First-principles data

Formula & Method & Remark & Helper's saddle energy on nitride [eV] & Helper's share of the nitride's rate & Helper's saddle energy on oxide [eV] & Log10 of the selectivity for nitride \\
\hline
HF + HCOOH (T = 235 °C, p = 3000 Pa) & PBE-D3 & the pressure is the additive's, beside 1,000 Pa of HF & -0.55 & 0.93 & 0.03 & 4.24 \\